First-principles data

When Zr3Ti3CN2 (space group P31m) (1 + 1 superlattice) is calculated with r²SCAN, the density of states N(E) averaged over approximately E_F ± 0.4 eV is 0.653 states/eV per atom, the degree of spin polarisation around E_F is -1.54 % and the highest spin magnetic moment among all atomic sites is 0.181 μ_B.

When CaCdGa3 (space group I-4m2) is calculated with HSE06, the density of states N(E) averaged over approximately E_F ± 0.4 eV is 0.187 states/eV per atom.

We ran r²SCAN on Ag₅Pd₅Sn₂ (space group Pmma, #51) ((2+2) SL) and found that its density of states N(E) averaged over approximately E_F ± 0.4 eV is 0.360 states/eV per atom.

When GdDyH₆ (space group P6̄m2, #187) ((1+1) SL) is calculated with PBEsol, the density of states N(E) averaged over approximately E_F ± 0.4 eV is 0.650 states/eV per atom, the degree of spin polarisation around E_F is -92.90 % and the highest spin magnetic moment among all atomic sites is 6.790 μ_B.

We ran PBEsol+D3(BJ) on MgZnPb₂Bi₄ (space group P4/mmm, #123) ((1+1) SL) and found that its density of states N(E) averaged over approximately E_F ± 0.4 eV is 0.505 states/eV per atom.

When MoPt₃ (space group Pm3̄m, #221) is calculated with PBEsol+SOC, the density of states N(E) averaged over approximately E_F ± 0.4 eV is 1.157 states/eV per atom, the highest spin magnetic moment among all atomic sites is 1.107 μ_B and the largest magnitude of the atomic orbital moment μ_L is 0.031 μ_B.

We ran rSCAN on NbIr₃ (space group P6₃/mmc, #194) and found that its density of states N(E) averaged over approximately E_F ± 0.4 eV is 0.397 states/eV per atom.

When In₃Ga₃As₂Sb₄ (space group C222, #21) ((1+1) SL) is calculated with HSE06, the density of states N(E) averaged over approximately E_F ± 0.4 eV is 0.340 states/eV per atom.